Within PBEsol + defect scattering theory, off-center H on Ni's site in Ni2Al3 in P-3m1 (remark: not checked against measurements) is found to have an average residual resistivity per at.% over crystal directions, dilute limit of 10.9 μΩ cm per at.%.

A Hf atom (bonded to 4 O, and to 2 O of the surface) of intact adsorbed Hf(OMe)4 on Mo(110)-(2×1)-O (θ = 1/2, 3-fold hollow sites) (adsorbate coverage of 0.89 per nm²) was studied in RPBE ΔSCF on r2SCAN+rVV10 geometries (remark: its lab check passed, but had no case like this; its calibration, in a metal, may not carry over; less sure for a transition metal in a compound), where its Hf 4f7/2 core-electron binding energy (CEBE) from E<sub>F</sub> on a scale anchored to one measured line equals 16.09 eV.

Within r2SCAN+rVV10, an isolated slab with 5 metal-atom layers built from bulk P21/c Hf<sub>0.5</sub>Zr<sub>0.5</sub>O<sub>2</sub> in the (101) orientation (Hf and Zr alternating from plane to plane, clean and uncapped) (remark: not checked against measurements) is found to have a surface energy per unit area (mean of both faces) of 1.99 J/m2, an E<sub>rel</sub> (reference: bulk monoclinic P21/c) of 1024.2 meV per cation and an absolute value of the vacuum-level discontinuity across the film of 0.70 eV.

Within PBE0-D3(BJ)//ωB97X-D3(BJ), gaseous Mo(SiHCl2)Cl3 (remark: the singlet is spin-contaminated, so the true gap may be twice this) is found to have a spin-state splitting (singlet minus triplet) of 34.9 kJ mol⁻¹.

Within r2SCAN+rVV10//rev-vdW-DF2, AlH(CH<sub>3</sub>)Cl* → Al(CH<sub>3</sub>)Cl* + H* on the Al-terminated Al<sub>3</sub>Ti(110) surface (remark: the same calculation in rev-vdW-DF2 missed its lab check) is found to have a reaction barrier measured from the adsorbed reactant of 0.40 eV and a transition-state energy referenced to the vapor-phase reactant of -1.57 eV.

the reaction Ru(tmm)(CO)3* → Ru(CO)3* + tmm* on Ru(0001) precovered with 7.5 H per nm² (1.59 nm² cell, tmm: trimethylenemethane) was studied in harmonic transition-state theory on RPBE//rev-vdW-DF2 (remark: an adsorbed state may be short-lived; DFT didn't follow the whole path; may be too fast, as any rise to the separated fragments isn't counted), where its log10 k<sub>f</sub>(200 °C) in s⁻¹ equals 6.4, its log10 k<sub>f</sub>(300 °C) in s⁻¹ equals 7.4 and its log10 k<sub>f</sub>(400 °C) in s⁻¹ equals 8.1.

gaseous Ir(NH3) (name: ammineiridium) was studied in PBE0-D3(BJ)//ωB97X-D3(BJ) (remark: not checked against measurements), where its vertical IP equals 6.76 eV, its adiabatic ionisation potential (AIP) equals 6.79 eV, its adiabatic electron affinity (AEA) with the anion as a loose complex of fragments equals 0.79 eV and its anion VDE (anion is a weakly bound complex of fragments) equals 1.66 eV.

Within DD-r2SCAN, In on Hf's site next to a vacancy of O in monoclinic HfO2 in P21/c (on the O site with 3 Hf neighbours at a mean 2.08 Å, net spin 0 μB at charge +1 and 1 μB at charge 0) (remark: one charge is never the lowest (negative U); such barriers missed their lab check, and real ones can be far lower) is found to have an E<sub>b</sub>,n (classical, CC diagram, q = +1 before capture) of 0.20 eV and a Marcus barrier for conduction-band electron capture by the +1 charge state of 0.14 eV.

An In atom (neighbours O at 2.05, 2.09 and 2.22 Å; nearest metal Zn at 3.09 Å; 2.04 Å from the defect) with the most spin in its sphere at an O vacancy (charge +1; the missing O was bonded to 1 In and 3 Zn; nearest metals In at 2.0 Å, Zn at 2.4 Å, Zn at 2.5 Å, Zn at 2.7 Å and Zn at 3.7 Å) in amorphous In-Ga-Zn oxide (In:Ga:Zn = 5:1:6) was studied in HSE06 on r2SCAN geometries (remark: a learned potential made the glass; this form is never the stable one in HSE06), where its s-projected atomic spin population (PAW sphere) equals 0.170 electrons, its atomic p spin population (PAW sphere) equals 0.108 electrons and its on-site d spin population (PAW sphere) equals -0.001 electrons.

dissociative ionization of gaseous NiCl(NH<sub>2</sub>) to NiCl⁺ + NH<sub>2</sub> + 2e⁻ by electron impact was studied in PBE0-D3(BJ)//ωB97X-D3(BJ) (remark: not checked against measurements), where its thermochemical threshold at 0 K equals 12.23 eV.

Al(N(CH3)2)F2 adsorbed on Al/Rh-terminated RhAl(110) was studied in RPBE//rev-vdW-DF2 (remark: the same calculation in rev-vdW-DF2 missed its lab check), where its adsorbate binding energy (negative = attractive) equals -1.25 eV and its E<sub>form</sub> (ref. Al(s), CH<sub>4</sub>(g), NH<sub>3</sub>(g), HF(g), H<sub>2</sub>(g)) equals -1.65 eV.

Within scalar-relativistic Hartree-Fock, the neon–lutetium neutral-atom pair in isolation (lowest electronic state found, relative to the separated-atom limit) (remark: not checked against measurements) is found to have an interaction potential at an internuclear distance of 0.6 Å of 565.3 eV, an interaction potential at an internuclear distance of 0.7 Å of 319.3 eV, an interaction potential at an internuclear distance of 0.8 Å of 189.4 eV, an interaction potential at an internuclear distance of 0.9 Å of 118.3 eV, an interaction potential at an internuclear distance of 1 Å of 76.92 eV and an interaction potential at an internuclear distance of 1.1 Å of 51.16 eV.